Simulation summary

We ran LDA on trigonal Y₂IrI₂ [P3̄m1, #164] and found that its magnetic moment is 0.00 μB per atom.